PBEsol+DMFT run on Heusler Co2FeSi, zirconium at the iron position (Zr_Fe), 1 in 8 finished: largest lasting magnetic moment of any d shell in the paramagnetic regime = 2.462 μ_B, largest instantaneous d-shell magnetic moment = 2.679 μ_B
GGA-PBEsol run on BaPt2As2 (I4/mmm), neutral Pt vacancy (4-fold site), 30-atom cell finished: near-Fermi-level density of states (DOS, window half-width ≈ 0.4 eV) = 0.378 states/eV per atom
GGA-PBEsol run on LaPdCuSn2 (P4/nmm), (100) facet, 9.0 Å film finished: near-Fermi-level density of states (DOS, window half-width ≈ 0.2 eV) = 0.630 states/eV per atom
HSE run on MgRuCo2C (P4/mmm), neutral magnesium on the cobalt site (Mg_Co), 30-atom cell finished: near-Fermi-level density of states (DOS, window half-width ≈ 0.4 eV) = 0.254 states/eV per atom, spin polarization P close to the Fermi level = -26.37 %, net spin magnetization integrated over the cell = 11.99 μ_B, maximum atom-resolved spin moment = 1.693 μ_B
r²SCAN run on Ti2WAl (P4/mmm), nickel at the aluminum position (Ni_Al), 1 in 8 finished: unit cell dimension a = 3.233 Å, lattice constant c = 6.105 Å, average bond length at the dopant site (14 nearest neighbors) = 2.934 Å, lattice volume change on a per-atom basis = -0.930 %
LDA run on Ta4Cu3 (P6/mmm) finished: atomic volume = 14.5 Å³/atom
r²SCAN run on BaTa5O8 (P4/m), neutral nitrogen interstitial (N_i), 28-atom cell finished: near-Fermi-level density of states (DOS, window half-width ≈ 0.4 eV) = 0.219 states/eV per atom
r²SCAN run on TeO3 (P6322), Nb substituting for Te, 1 in 12 finished: net spin magnetization integrated over the cell = 1 μ_B, maximum atom-resolved spin moment = 0.097 μ_B
r²SCAN run on AuAlS2 (Ibam), Hg substituting for Al, 1 in 8 (remark: doubtful: it includes the strain energy of another functional's geometry) finished: substitution energy E_sub = 3.42 eV
r²SCAN run on BaIrRhP2 (I-4m2), neutral Ir vacancy, 25-atom cell, from the pure elements finished: energy of formation = 1.62 eV
HSE run on MgSc3Ru2 (P4/mmm), (110) facet, 9.1 Å film (remark: doubtful: it includes the strain energy of another functional's geometry) finished: surface energy per unit area = 1.76 J/m²
HSE run on Si3C2Ge (Pmn2_1), (100) facet, 7.8 Å film finished: calculated E_g = 0.71 eV
r²SCAN run on Zr4Si5Ge3 (Cm) finished: near-Fermi-level density of states (DOS, window half-width ≈ 0.4 eV) = 0.278 states/eV per atom, polycrystalline shear modulus in the Voigt-Reuss-Hill approximation = 92.90 GPa, isotropic Young's modulus in the Voigt–Reuss–Hill (VRH) scheme = 223.2 GPa, enthalpy of mixing ΔH_mix from the Cmcm end members ZrSi2 and ZrGe2 = 15.56 meV per atom, ν_VRH = 0.201, polycrystalline longitudinal elastic wave velocity v_l = 6.555 km s⁻¹
mBEEF run on AgBrCl (Cm), sheet, 1 layer finished: near-Fermi-level density of states (DOS, window half-width ≈ 0.2 eV) = 1.038 states/eV per atom
r²SCAN run on Y4Pd2Ag (R-3m), (10-11) surface, 8.4 Å film finished: near-Fermi-level density of states (DOS, window half-width ≈ 0.2 eV) = 0.857 states/eV per atom
r²SCAN run on HfNbTi2C4 (Cm), (010) facet, 7.8 Å film finished: surface energy per unit area = 3.64 J/m²
LDA run on SrLaCoH6 (F-43m), (110) surface, 5.1 Å film finished: WF = 2.89 eV
r²SCAN+D3(BJ) run on Zr4CN3 (P4/mmm), boron at the carbon position (B_C), 1 in 4 finished: substitution energy E_sub = 0.94 eV
PET-OMat-S (machine-learned potential) run on Y4CS3 (I4/mmm), (100) facet, 13.4 Å film finished: surface energy per unit area = 0.53 J/m²
DD-RSH-CAM run on KInAs (P-1) finished: calculated E_g = 0.90 eV
HSE run on CoAuSn4 (P4/mmm) finished: calculated E_g = 0.00 eV
AM05 run on Hf2CN (P4/nmm), (110) facet, 6.8 Å film finished: WF = 2.75 eV
WC run on Sr4MgZn3 (Pmm2), Y substituting for Sr (next to 2 Mg and 5 Zn), 1 in 16 finished: near-Fermi-level density of states (DOS, window half-width ≈ 0.4 eV) = 0.847 states/eV per atom
r²SCAN run on NiSbAs (Pmn2_1), neutral antimony on the nickel site (Sb_Ni), 24-atom cell, from the pure elements finished: energy of formation = 2.33 eV